Computed values

| Formula | Space group | Method | Result |
|---|---|---|---|
| Ni8V | #139 | r²SCAN | average volume per atom 10.6 Å^3/atom |
| Al3Ru | #136 | r2SCAN+rVV10 | formation enthalpy -0.49 eV per atom |